First-principles data

According to r²SCAN, CaMoN2 in P63/mmc has a net magnetic moment μ of 0.00 μB per atom.
At the r2SCAN+rVV10 level, BeCu2S4Si in I-4, tetragonal shows a net magnetic moment μ of 0.00 μB per atom.